beta-MnGa2S4: theory against experiment

Density
- calculated, DFT (r2SCAN): 3.52 g/cm³
- expt.: 3.54 g/cm³ (β, quenched from 950-1000 C, X-ray density)